DFT results

We ran r2SCAN meta-GGA on TlCdBO$_3$ (P2$_1$3) and found that its electron effective mass is 2.19 m0.
We ran r2SCAN+rVV10 on CaInSnH (P3m1) and found that its electron effective mass is 0.22 m0.
We ran r2SCAN+rVV10 on NaGeAs (P6$_3$mc) and found that its electron effective mass is 0.26 m0.
We ran HSE06 with spin-orbit coupling where it matters on CuAlGeSe4 (I-4) and found that its electron effective mass is 0.55 m0.
When PbGaI$_5$ (P4/n) is calculated with r2SCAN meta-GGA, the electron effective mass is 0.56 m0.
When AuBr (P42/ncm) is calculated with r2SCAN+D4, the electron effective mass is 0.68 m0.
When calcium nitride (Ca$_3$N$_2$) (R-3c) is calculated with r2SCAN meta-GGA, the electron effective mass is 0.31 m0.
We ran r2SCAN+D4 on ScTeBr (Pmmn) and found that its electron effective mass is 1.35 m0.